Relaxed structures from a DFT study of atomic H adsorbed on Ni/Si-terminated NiSi(111) precovered with 1.9 dmap per nm²

They can include metastable forms and reference structures, such as a clean host or a free molecule. Learned potentials proposed many of the starting structures, and made any amorphous part.

A slab (C15H37N3Ni56O3Si64), relaxed in rev-vdW-DF2 with the first 68 atoms held:
178
Lattice="12.7812 0 0 -2.3901 12.0786 0 0 0 25" pbc="T T F"
Si 12.391 1.375 6
Si 5.402 4.395 6
Si 11.195 7.415 6
Si 4.207 10.434 6
Ni 7.761 0.351 6.214
Ni 0.773 3.371 6.214
Ni 6.566 6.391 6.214
Ni -0.422 9.41 6.214
Si 2.795 2.331 6.349
Si 8.588 5.351 6.349
Si 1.6 8.37 6.349
Si 7.393 11.39 6.349
Si 8.068 2.721 6.425
Si 1.08 5.741 6.425
Si 6.873 8.76 6.425
Si -0.115 11.78 6.425
Ni 10.09 1.681 6.56
Ni 3.102 4.701 6.56
Ni 8.895 7.721 6.56
Ni 1.907 10.74 6.56
Si 5.46 0.657 6.774
Si 11.253 3.677 6.774
Si 4.265 6.697 6.774
Si 10.058 9.716 6.774
Ni 4.741 2.824 7.511
Ni 10.534 5.844 7.511
Ni 3.546 8.863 7.511
Ni 9.339 11.883 7.511
Ni 1.213 1.257 7.78
Ni 7.007 4.277 7.78
Ni 0.018 7.296 7.78
Ni 5.811 10.316 7.78
Si 7.483 0.404 8.517
Si 0.494 3.424 8.517
Si 6.288 6.443 8.517
Si -0.701 9.463 8.517
Ni 8.646 2.4 8.731
Ni 1.658 5.42 8.731
Ni 7.451 8.439 8.731
Ni 0.463 11.459 8.731
Si 10.668 1.36 8.866
Si 3.16 1.75 8.942
Si 3.68 4.379 8.866
Si 8.953 4.77 8.942
Si 9.473 7.399 8.866
Si 1.965 7.789 8.942
Si 2.485 10.419 8.866
Si 7.758 10.809 8.942
Ni 5.182 0.71 9.077
Ni 10.975 3.73 9.077
Ni 3.987 6.749 9.077
Ni 9.78 9.769 9.077
Si 6.345 2.706 9.291
Si -0.643 5.725 9.291
Si 5.15 8.745 9.291
Si -1.838 11.765 9.291
Ni -0.167 1.853 10.028
Ni 5.627 4.873 10.028
Ni -1.362 7.892 10.028
Ni 4.432 10.912 10.028
Ni 9.087 0.286 10.296
Ni 2.099 3.305 10.296
Ni 7.892 6.325 10.296
Ni 0.903 9.345 10.296
Si 8.368 2.453 11.033
Si 1.38 5.472 11.033
Si 7.173 8.492 11.033
Si 0.185 11.512 11.033
Ni 3.734 1.449 11.242
Ni 8.334 10.505 11.245
Ni 9.521 4.465 11.257
Ni 2.539 7.49 11.255
Si 5.755 0.388 11.425
Si 11.028 0.796 11.442
Si 11.544 3.392 11.425
Si 4.572 6.416 11.418
Si 10.357 9.434 11.434
Si 2.839 9.868 11.426
Si 4.04 3.813 11.48
Ni -0.941 5.745 11.547
Si 9.829 6.837 11.453
Ni -2.13 11.788 11.547
Ni 6.053 2.738 11.567
Ni 4.867 8.788 11.573
Si 1.448 1.711 11.743
Si 6.05 10.778 11.749
Si 7.229 4.736 11.765
Si 0.241 7.756 11.758
Ni 6.531 6.942 12.586
Ni 7.622 0.885 12.732
Ni 0.63 3.941 12.722
Ni 9.941 2.323 12.846
Ni -0.562 9.989 12.759
Ni 2.952 5.365 12.866
Ni 8.762 8.372 12.884
Ni 1.778 11.411 12.854
Ni 11.527 0.413 13.639
Si 3.397 1.383 13.615
Si 9.194 4.359 13.63
Si 2.174 7.41 13.622
Ni 3.344 9.464 13.609
Si 7.968 10.435 13.613
Ni 4.555 3.477 13.721
Ni 10.367 6.459 13.662
Si -0.351 5.611 13.839
Ni 1.063 1.728 13.915
Si 6.624 2.548 13.882
Ni -0.114 7.788 13.946
Si 5.273 8.386 13.926
Ni 5.651 10.624 13.912
Si -1.594 11.641 13.853
Ni 6.866 4.745 13.963
Si 4.915 5.882 13.965
Si 11.787 2.699 14.11
Si 10.639 8.772 14.096
Si 3.666 11.731 14.131
Si 2.342 3.595 14.248
Si 1.211 9.66 14.248
Si 9.317 0.561 14.29
Si 8.197 6.584 14.259
O 5.648 0.122 15.721
O 11.569 3.185 15.736
O 10.443 9.332 15.708
H 9.152 0.875 15.759
H 8.387 9.23 15.814
H 2.425 6.032 16.132
H 3.301 9.382 16.225
H 0.847 12.017 16.212
H 0.396 2.012 16.291
N 2.164 3.943 16.344
H 0.317 4.961 16.381
H 3.93 5.104 16.37
N 8.176 6.756 16.408
N 1.28 9.956 16.354
H -0.577 10.948 16.429
H 6.074 6.609 16.489
H 6.694 8.28 16.53
C 9.274 9.07 16.467
H 3.887 2.75 16.632
H 7.571 4.729 16.56
H 9.339 4.985 16.562
H 10.223 7.133 16.616
H -0.331 8.595 16.564
C -0.188 2.878 16.676
C 2.88 5.197 16.682
H 1.3 7.87 16.72
H 5.364 10.694 16.672
C 0.461 11.133 16.734
H 2.341 1.88 16.802
C 0.76 4.079 16.871
C 8.379 5.378 16.928
C 6.867 7.257 16.891
C 9.283 7.604 16.943
C 2.696 10.055 16.857
C 3.34 11.446 16.919
C 2.861 2.819 17.022
C 0.68 8.741 16.966
H 9.223 11.095 17.194
C 4.783 11.286 17.401
H 7.646 0.195 17.485
C 9.215 10.076 17.608
H 2.792 12.047 17.672
H 11.225 1.641 17.79
H 2.824 5.374 17.771
H 0.501 11.28 17.829
H 2.7 9.665 17.891
C 11.916 2.475 17.98
H 0.865 4.301 17.95
H 8.377 5.406 18.033
H 6.847 7.239 17.997
H 9.227 7.55 18.048
H 2.872 3 18.112
H 0.639 8.873 18.062
H 8.295 9.944 18.2
H 10.082 9.957 18.278
H 11.335 3.318 18.388
H 4.82 10.786 18.383
H -0.123 2.163 18.732

A slab (C15H37N3Ni56O3Si64), relaxed in rev-vdW-DF2 with the first 68 atoms held:
178
Lattice="12.7812 0 0 -2.3901 12.0786 0 0 0 25" pbc="T T F"
Si 12.391 1.375 6
Si 5.402 4.395 6
Si 11.195 7.415 6
Si 4.207 10.434 6
Ni 7.761 0.351 6.214
Ni 0.773 3.371 6.214
Ni 6.566 6.391 6.214
Ni -0.422 9.41 6.214
Si 2.795 2.331 6.349
Si 8.588 5.351 6.349
Si 1.6 8.37 6.349
Si 7.393 11.39 6.349
Si 8.068 2.721 6.425
Si 1.08 5.741 6.425
Si 6.873 8.76 6.425
Si -0.115 11.78 6.425
Ni 10.09 1.681 6.56
Ni 3.102 4.701 6.56
Ni 8.895 7.721 6.56
Ni 1.907 10.74 6.56
Si 5.46 0.657 6.774
Si 11.253 3.677 6.774
Si 4.265 6.697 6.774
Si 10.058 9.716 6.774
Ni 4.741 2.824 7.511
Ni 10.534 5.844 7.511
Ni 3.546 8.863 7.511
Ni 9.339 11.883 7.511
Ni 1.213 1.257 7.78
Ni 7.007 4.277 7.78
Ni 0.018 7.296 7.78
Ni 5.811 10.316 7.78
Si 7.483 0.404 8.517
Si 0.494 3.424 8.517
Si 6.288 6.443 8.517
Si -0.701 9.463 8.517
Ni 8.646 2.4 8.731
Ni 1.658 5.42 8.731
Ni 7.451 8.439 8.731
Ni 0.463 11.459 8.731
Si 10.668 1.36 8.866
Si 3.16 1.75 8.942
Si 3.68 4.379 8.866
Si 8.953 4.77 8.942
Si 9.473 7.399 8.866
Si 1.965 7.789 8.942
Si 2.485 10.419 8.866
Si 7.758 10.809 8.942
Ni 5.182 0.71 9.077
Ni 10.975 3.73 9.077
Ni 3.987 6.749 9.077
Ni 9.78 9.769 9.077
Si 6.345 2.706 9.291
Si -0.643 5.725 9.291
Si 5.15 8.745 9.291
Si -1.838 11.765 9.291
Ni -0.167 1.853 10.028
Ni 5.627 4.873 10.028
Ni -1.362 7.892 10.028
Ni 4.432 10.912 10.028
Ni 9.087 0.286 10.296
Ni 2.099 3.305 10.296
Ni 7.892 6.325 10.296
Ni 0.903 9.345 10.296
Si 8.368 2.453 11.033
Si 1.38 5.472 11.033
Si 7.173 8.492 11.033
Si 0.185 11.512 11.033
Ni 3.731 1.452 11.25
Ni 2.535 7.486 11.249
Ni 9.522 4.466 11.258
Ni 8.327 10.502 11.259
Si 5.761 0.388 11.42
Si 11.034 0.783 11.439
Si 11.539 3.384 11.428
Si 4.566 6.417 11.423
Si 9.834 6.833 11.445
Si 10.338 9.422 11.436
Si 2.839 9.86 11.449
Si 4.035 3.819 11.481
Ni -0.938 5.74 11.546
Ni 6.057 2.754 11.605
Ni 4.859 8.787 11.575
Ni -2.126 11.774 11.553
Si 1.443 1.709 11.744
Si 7.233 4.739 11.759
Si 0.246 7.751 11.75
Si 6.037 10.777 11.756
Ni 7.696 0.885 12.59
Ni 6.516 6.927 12.599
Ni 0.622 3.931 12.714
Ni -0.566 9.974 12.727
Ni 9.947 2.3 12.84
Ni 1.759 11.427 12.822
Ni 2.944 5.383 12.864
Ni 8.747 8.339 12.881
Ni 11.528 0.369 13.635
Si 3.367 1.376 13.636
Si 9.179 4.311 13.633
Ni 10.338 6.416 13.646
Si 2.18 7.456 13.624
Si 7.942 10.399 13.629
Ni 4.499 3.463 13.72
Ni 3.313 9.515 13.653
Si -0.38 5.58 13.845
Ni 1.052 1.71 13.915
Ni 6.834 4.603 13.941
Ni -0.12 7.755 13.919
Si 5.237 8.392 13.923
Ni 5.625 10.65 13.922
Si -1.571 11.613 13.874
Si 6.456 2.337 13.973
Si 4.919 5.842 13.969
Si 3.695 11.87 14.02
Si 11.777 2.663 14.113
Si 10.636 8.737 14.085
Si 8.161 6.503 14.247
Si 9.305 0.548 14.27
Si 2.299 3.618 14.257
Si 1.135 9.731 14.275
H 9.077 0.875 15.731
O 11.544 3.131 15.735
O 10.432 9.273 15.684
H 8.376 9.155 15.787
O 0.91 10.108 15.885
H 2.222 6.091 16.177
H 0.387 1.979 16.307
N 2.103 3.979 16.333
H 3.797 5.252 16.319
H 0.223 4.935 16.428
N 8.153 6.674 16.363
C 9.264 8.99 16.437
H 7.533 4.651 16.546
H 9.304 4.893 16.538
H 6.05 6.544 16.491
H 10.211 7.047 16.535
H 6.683 8.21 16.487
H 3.896 2.909 16.64
H 2.388 8.836 16.597
H 2.424 1.911 16.746
C -0.215 2.836 16.684
C 2.757 5.27 16.674
C 0.703 4.055 16.886
C 8.348 5.297 16.901
C 6.855 7.194 16.863
C 9.278 7.515 16.886
H 4.385 9.408 16.94
H 5.389 10.863 16.86
C 2.859 2.886 17.004
C 1.577 9.487 16.983
H 0.121 7.897 17.075
H 6.835 0.934 17.23
H 9.201 10.999 17.201
N 3.358 11.22 17.25
C 4.547 10.396 17.394
H 5.095 1.106 17.572
C 9.195 9.973 17.596
C 5.981 0.483 17.759
H 11.203 1.582 17.786
H 2.736 5.413 17.769
C 0.573 8.638 17.753
C 2.184 10.593 17.848
C 11.883 2.423 17.982
H 0.824 4.258 17.967
H 8.351 5.342 18.004
H 6.859 7.197 17.968
H 9.242 7.442 17.99
H 1.402 11.36 17.977
H 2.832 3.041 18.097
H -0.239 9.27 18.147
H 8.273 9.823 18.181
H 10.061 9.848 18.265
H 11.29 3.259 18.386
H 4.828 10.258 18.467
H 1.058 8.113 18.592
H -0.159 2.117 18.738
H 6.199 0.494 18.853
H 2.423 10.186 18.86

A slab (C15H36N3Ni56O3Si64), relaxed in rev-vdW-DF2 with the first 68 atoms held:
177
Lattice="12.7812 0 0 -2.3901 12.0786 0 0 0 25" pbc="T T F"
Si 12.391 1.375 6
Si 5.402 4.395 6
Si 11.195 7.415 6
Si 4.207 10.434 6
Ni 7.761 0.351 6.214
Ni 0.773 3.371 6.214
Ni 6.566 6.391 6.214
Ni -0.422 9.41 6.214
Si 2.795 2.331 6.349
Si 8.588 5.351 6.349
Si 1.6 8.37 6.349
Si 7.393 11.39 6.349
Si 8.068 2.721 6.425
Si 1.08 5.741 6.425
Si 6.873 8.76 6.425
Si -0.115 11.78 6.425
Ni 10.09 1.681 6.56
Ni 3.102 4.701 6.56
Ni 8.895 7.721 6.56
Ni 1.907 10.74 6.56
Si 5.46 0.657 6.774
Si 11.253 3.677 6.774
Si 4.265 6.697 6.774
Si 10.058 9.716 6.774
Ni 4.741 2.824 7.511
Ni 10.534 5.844 7.511
Ni 3.546 8.863 7.511
Ni 9.339 11.883 7.511
Ni 1.213 1.257 7.78
Ni 7.007 4.277 7.78
Ni 0.018 7.296 7.78
Ni 5.811 10.316 7.78
Si 7.483 0.404 8.517
Si 0.494 3.424 8.517
Si 6.288 6.443 8.517
Si -0.701 9.463 8.517
Ni 8.646 2.4 8.731
Ni 1.658 5.42 8.731
Ni 7.451 8.439 8.731
Ni 0.463 11.459 8.731
Si 10.668 1.36 8.866
Si 3.16 1.75 8.942
Si 3.68 4.379 8.866
Si 8.953 4.77 8.942
Si 9.473 7.399 8.866
Si 1.965 7.789 8.942
Si 2.485 10.419 8.866
Si 7.758 10.809 8.942
Ni 5.182 0.71 9.077
Ni 10.975 3.73 9.077
Ni 3.987 6.749 9.077
Ni 9.78 9.769 9.077
Si 6.345 2.706 9.291
Si -0.643 5.725 9.291
Si 5.15 8.745 9.291
Si -1.838 11.765 9.291
Ni -0.167 1.853 10.028
Ni 5.627 4.873 10.028
Ni -1.362 7.892 10.028
Ni 4.432 10.912 10.028
Ni 9.087 0.286 10.296
Ni 2.099 3.305 10.296
Ni 7.892 6.325 10.296
Ni 0.903 9.345 10.296
Si 8.368 2.453 11.033
Si 1.38 5.472 11.033
Si 7.173 8.492 11.033
Si 0.185 11.512 11.033
Ni 3.727 1.453 11.249
Ni 2.536 7.488 11.249
Ni 8.331 10.475 11.211
Ni 9.523 4.468 11.258
Si 5.754 0.391 11.405
Si 11.531 3.376 11.43
Si 4.567 6.42 11.422
Si 9.838 6.831 11.44
Si 10.346 9.422 11.43
Si 11.022 0.764 11.477
Si 4.03 3.824 11.481
Ni -0.938 5.736 11.545
Si 2.84 9.859 11.453
Ni -2.128 11.774 11.549
Ni 6.051 2.759 11.599
Ni 4.862 8.788 11.573
Si 1.439 1.709 11.748
Si 7.235 4.74 11.759
Si 0.246 7.751 11.753
Si 6.043 10.787 11.787
Ni 7.696 0.886 12.544
Ni 6.516 6.935 12.604
Ni 0.616 3.935 12.714
Ni -0.564 9.982 12.733
Ni 1.765 11.436 12.821
Ni 9.939 2.289 12.876
Ni 2.945 5.389 12.864
Ni 8.755 8.336 12.871
Si 3.365 1.385 13.637
Si 9.184 4.319 13.633
Ni 10.342 6.422 13.642
Si 2.193 7.471 13.625
Si 7.989 10.397 13.585
Ni 11.533 0.389 13.688
Ni 4.497 3.473 13.721
Ni 3.324 9.535 13.659
Si -0.377 5.59 13.842
Ni 1.053 1.723 13.923
Ni 6.832 4.6 13.939
Ni -0.11 7.766 13.925
Si 5.254 8.416 13.926
Si -1.566 11.625 13.877
Si 6.441 2.325 13.958
Si 4.92 5.852 13.971
Ni 5.651 10.678 13.973
Si 3.707 11.887 14.026
Si 11.784 2.689 14.127
Si 10.64 8.743 14.078
Si 8.162 6.503 14.243
Si 9.301 0.491 14.286
Si 2.298 3.631 14.261
Si 1.14 9.745 14.277
O 11.55 3.163 15.747
O 10.435 9.278 15.676
H 8.377 9.162 15.777
O 0.917 10.143 15.882
H 2.227 6.12 16.177
H 0.389 2.011 16.33
N 2.107 4.009 16.339
H 3.801 5.281 16.315
H 0.23 4.969 16.436
N 8.154 6.679 16.358
C 9.265 8.997 16.428
H 7.537 4.656 16.543
H 9.309 4.9 16.536
H 6.051 6.548 16.491
H 10.213 7.055 16.529
H 6.684 8.215 16.483
H 2.411 8.9 16.612
C -0.211 2.872 16.7
H 3.9 2.941 16.651
C 2.763 5.301 16.675
H 2.428 1.942 16.758
C 0.709 4.09 16.895
C 8.352 5.304 16.898
C 6.856 7.198 16.86
C 9.279 7.523 16.879
H 5.455 10.835 16.872
C 2.863 2.918 17.014
H 4.407 9.412 16.981
C 1.605 9.564 16.99
H 6.968 0.938 17.134
H 0.146 7.984 17.156
H 9.199 11.007 17.192
N 3.429 11.265 17.2
H 5.23 1.185 17.434
C 4.588 10.412 17.403
C 9.197 9.981 17.587
C 6.089 0.538 17.663
H 11.204 1.628 17.809
H 2.746 5.446 17.769
C 0.614 8.741 17.804
C 2.227 10.7 17.805
H 1.463 11.492 17.879
C 11.883 2.471 18
H 0.833 4.296 17.975
H 8.355 5.351 18
H 6.864 7.203 17.964
H 9.243 7.452 17.983
H 2.834 3.076 18.106
H -0.186 9.387 18.197
H 8.277 9.83 18.175
H 10.067 9.857 18.251
H 11.29 3.311 18.396
H 4.837 10.306 18.486
H 1.115 8.238 18.646
H 6.287 0.583 18.759
H -0.16 2.171 18.76
H 2.439 10.343 18.842
